First-principles data

| Compound | Space group | System | Theory | Result |
|---|---|---|---|---|
| (110)-oriented W4Mo3 surface | I4/mmm | thickness t = 11.1 Å | EAM (force field) | specific surface energy 2.4 J/m^2 |
| Ta2Nb2SeS3Te4 | - | 2D slab | PET-OMAD-S (machine-learned potential) | mixing energy relative to isostructural TaNbSe2Te2 and TaNbS2Te2 sheets -0.045 meV atom⁻¹ |